Simulation summary

Within rev-vdW-DF2, the reaction Nb(CH3)Cl2* → Nb(CH3)Cl* + Cl* on Si-terminated NbSi2(10-12) is found to have a Nb-Cl separation at the saddle point for the dissociating bond of 3.41 Å, an imaginary frequency of the transition state (magnitude, rigid slab) of 97 cm⁻¹, a total net Bader charge of the adsorbed species in the TS geometry of -0.31 e and a zero-point energy contribution to the forward activation barrier of -0.02 eV.